First-principles data

α-HGaO2 [Pnma], (010) surface, 4.5 Å film
functional: GGA-PBEsol
IP: 8.42 eV

Zr2Ni2P3 [P-1]
functional: HSE12s
D(E) averaged from about 0.4 eV below to about 0.4 eV above EF: 0.293 states/eV per atom

LaPt [#225], (110)-oriented surface, 8.4 Å film
functional: rev-vdW-DF2
workfunction: 3.59 eV

ZrSe₃ [#11], Zn_Se (site 2 of 3), 1 in 24
functional: rVV10
remark: doubtful: a label or description may not fit the structure that was computed
energy of substitution: 0.19 eV

NaGeP [#186], Va_P×, 24-atom cell, from the pure elements
functional: TM
remark: doubtful: it includes the strain energy of another functional's geometry
E_f: 1.85 eV

ThCuPO [#129]
functional: GGA-PBEsol
D(E) averaged from about 0.2 eV below to about 0.2 eV above EF: 0.058 states/eV per atom

BaLaTe₂ [#123], S_Te (next to 4 Ba and 2 La), 1 in 16
functional: r²SCAN
energy of substitution: -0.64 eV

MgCdZnSe3 [P3m1], neutral Se vacancy (next to 3 Cd and 1 Zn), 48-atom cell, from the pure elements
functional: r²SCAN+SOC
remark: doubtful: it includes the strain energy of another functional's geometry
E_f: 2.91 eV

Nb₄AlSiC₂ [#187], (112̄0)-oriented surface, 6.3 Å film
functional: r²SCAN
D(E) averaged from about 0.2 eV below to about 0.2 eV above EF: 0.530 states/eV per atom

CuPtSb [#216], (110)-oriented surface, 12.9 Å film
functional: HSEsol
D(E) averaged from about 0.2 eV below to about 0.2 eV above EF: 0.363 states/eV per atom

Hg2ZnSe3 [P3m1]
functional: r²SCAN
cell volume per atom: 27.2 Å3/atom

TaVN [#156], (112̄0)-oriented surface, 4.5 Å film
functional: GGA-PBEsol
workfunction: 3.69 eV

Sc₂Pd₂Sn [#127], Sb_Sn, 1 in 6
functional: GGA-PBEsol
remark: doubtful
energy of substitution: -0.10 eV

Ta₂Al₃ [#43], (100)-oriented surface, 4.6 Å film
functional: r²SCAN+SOC
workfunction: 4.56 eV

Co₃Cu₄ [#44]
functional: MEAM (force field)
Voigt–Reuss–Hill shear modulus: 64.67 GPa
VRH Young's modulus: 171.6 GPa
νH: 0.327
longitudinal wave velocity of the polycrystalline aggregate: 5.355 km s⁻¹
aggregate shear-wave velocity VS: 2.716 km s⁻¹
Debye temperature from elastic constants: 399.6 K

SrPb₃S₄ [#65], Cl_S (next to 5 Pb and 1 Sr), 1 in 16
functional: GGA-PBEsol
remark: doubtful
energy of substitution: -0.10 eV